DFT results

With r2SCAN, we obtain for the Ru_i defect in wurtzite AlN (No. 186) a Bader charge of the Ru atom in charge state +3 of 0.69 e, a Bader charge of the Ru atom in charge state +2 of 0.35 e, a Bader charge of the Ru atom in charge state +1 of -0.07 e, a Bader charge of the Ru atom in charge state 0 of -0.52 e, a Bader charge of the Ru atom in charge state -1 of -1.05 e and a Bader charge of the Ru atom in charge state -2 of -1.65 e.
With r2SCAN, we obtain for interstitial Ru in beta-MoSi2 (P6222) (remark: may be far off, from a poor partition) a Bader charge of the Ru atom in charge state -2 of -2.75 e.
Calculations on the Ru_i defect in cubic SrTiO3 (No. 221) with r2SCAN yield a Bader charge of the Ru atom in charge state +4 of 1.58 e, a Bader charge of the Ru atom in charge state +3 of 1.33 e, a Bader charge of the Ru atom in charge state +1 of 0.68 e and a Bader charge of the Ru atom in charge state 0 of 0.37 e.
With r2SCAN, we obtain for interstitial Ru in anatase TiO2 (I41/amd) a Bader charge of the Ru atom in charge state +6 of 2.33 e, a Bader charge of the Ru atom in charge state +3 of 1.51 e, a Bader charge of the Ru atom in charge state +2 of 1.23 e and a Bader charge of the Ru atom in charge state 0 of 0.59 e.
With r2SCAN, we obtain for the Ru_Pb defect in macedonite (PbTiO3) a Bader charge of the Ru atom in charge state +4 of 2.15 e, a Bader charge of the Ru atom in charge state +1 of 1.45 e, a Bader charge of the Ru atom in charge state 0 of 1.13 e, a Bader charge of the Ru atom in charge state -1 of 0.76 e and a Bader charge of the Ru atom in charge state -2 of 0.50 e.
Calculations on the Ru_Cd defect in cadmoselite (CdSe) with r²SCAN+rVV10 (remark: this charge state isn't settled) yield a Bader charge of the Ru atom in charge state 0 of 0.66 e.
Calculations on the Ru_B defect in hexagonal BN with r²SCAN+rVV10 yield a Bader charge of the Ru atom in charge state +2 of 1.46 e, a Bader charge of the Ru atom in charge state +1 of 1.30 e, a Bader charge of the Ru atom in charge state 0 of 1.12 e, a Bader charge of the Ru atom in charge state -1 of 0.87 e and a Bader charge of the Ru atom in charge state -2 of 0.65 e.
Calculations on the Ru_La defect in A-La2O3 with r2SCAN yield a Bader charge of the Ru atom in charge state +5 of 2.21 e, a Bader charge of the Ru atom in charge state +3 of 2.18 e, a Bader charge of the Ru atom in charge state +2 of 2.10 e, a Bader charge of the Ru atom in charge state 0 of 1.39 e, a Bader charge of the Ru atom in charge state -1 of 0.99 e and a Bader charge of the Ru atom in charge state -2 of 0.61 e.
Calculations on the added Ru atom (originally bonded to 3 Ru) carrying 3 hfac on (0001) surface of ruthenium with one adatom (surface area of 1.57 nm² per cell) with r²SCAN+rVV10 (remark: crowded by its periodic images; its electronic state is in doubt) yield a Bader charge q of the ruthenium atom of 1.18 e, a Σq_Bader over the ligands of -3.78 e, an outward displacement Δz of the ruthenium atom of 0.41 Å, a d_min(Ru–surface) of 2.59 Å and a residual coordination number of the Ru atom to the surface of 2.
With r2SCAN, we obtain for the Ru_Al defect in YAG (Y3Al5O12) (at the 16a Wyckoff position with 6 O nearest neighbours, average distance 1.92 Å) a Bader charge of the Ru atom in charge state +2 of 2.22 e, a Bader charge of the Ru atom in charge state +1 of 1.91 e, a Bader charge of the Ru atom in charge state 0 of 1.54 e and a Bader charge of the Ru atom in charge state -1 of 1.10 e.
Calculations on the Ru_B defect in zinc-blende BP (No. 216) with r2SCAN yield a Bader charge of the Ru atom in charge state +1 of -0.08 e, a Bader charge of the Ru atom in charge state 0 of -0.14 e and a Bader charge of the Ru atom in charge state -1 of -0.19 e.
With r2SCAN, we obtain for the Ru_Hf defect in HfSiO4 (No. 141) a Bader charge of the Ru atom in charge state +2 of 2.26 e, a Bader charge of the Ru atom in charge state +1 of 2.20 e, a Bader charge of the Ru atom in charge state -1 of 1.88 e and a Bader charge of the Ru atom in charge state -4 of 0.25 e.